DFT results

compound; system; functional; remark; rigid dissociation energy for loss of neutral F (no atoms relaxed) [eV]
H-terminated Si(100)-(2×1) (initially one H per dimer atom) with 5.1 H atoms per nm² replaced by F; recoil ejection of F from the surface, outward normal impulse on an outermost fluorine atom bound to 1 surface silicon atom, 1.18 nm² simulation cell at 0 K; RPBE on r²SCAN geometries; the same calculation in r2SCAN missed its lab check on differences between elements' cohesive energies; 5.52